Simulation summary

[r2SCAN+rVV10] Ta2Se5 [Cmmm] (remark: doubtful: it includes the strain energy of another functional's geometry): formation energy = -0.44 eV per atom